DFT results

crystal, symmetry, case, method, average volume per atom [Å^3/atom]
magnesium zinc oxide (Mg₂ZnO₃), "I4/mmm, #139", -, PBE+D3(BJ), 9.5
D022 Al₃Ti, -, P = 3 GPa, DFT-PBEsol, 15.2